Simulation summary

1. ZnNi3Cr2 (space group No. 123): PBE DOS within ~0.4 eV of E_F 1.007 states/eV per atom